Calculated properties

With GGA-PBEsol, we obtain for SrHSI (space group P63mc) a static εr of 7.2.

With r²SCAN, we obtain for RbK₂ScCl₆ (space group R3̄) (ε_[112̄0] = +1%, uniaxial) a static εr of 5.7.

With GGA-PBEsol, we obtain for Cs2KLa3TeSe5 (space group Cm) a static εr of 13.6.

With r²SCAN, we obtain for Rb₄SiCN₄ (space group C2/m) (constrained to the K₄SiCN₄ lattice) a static εr of 6.3.